First-principles data

Formula  Symmetry  Method  ρλ figure of merit along the worst transport axis [×10⁻¹⁶ Ω m²]
rhombohedral CaAu$_{8}$Sn$_{3}$  R3m  DFT (r2SCAN)  29.2
Nb14RuIr  Cmmm  DFT (r2SCAN)  10.8